Simulation summary

| crystal | space group | case | method | result |
|---|---|---|---|---|
| WMoO6 (tungsten molybdenum oxide) | Pmc21 | two-dimensional (2D) nanosheet, 3L | HSE06@PBE | computed min. direct gap 2.804 eV |
| Sc2InN3 (scandium indium nitride) | P-3m1 | neutral fluorine in an interstitial position, calculated in a cell of 24 atoms | DFT (r2SCAN) | computed widest DOS gap near the Fermi level EF 1.481 eV; computed energy gap between occupied and unoccupied states 0.000 eV |